First-principles data

P42/nmc-phase Hf0.5Zr0.5O2 with 3.12% Al and 3.12% Y cation substitution, compensated by vacancies on 1.56% of the O sites, stress-free, one quasi-random Hf15Zr15AlYO63 cell by HSE06 on r2SCAN+rVV10 geometries (remark: not checked against measurements) → calculated band gap Eg (counting any defect levels) 5.75 eV